DFT results

Ba4O3 (space group P-43m) by BEEF-vdW => frequency of the lowest Γ-point optical mode (negative values denote imaginary frequencies) 74.66 cm-1
HfSn2PtS8 (space group C2/m) by LC-ωPBE => calculated band gap 6.0 eV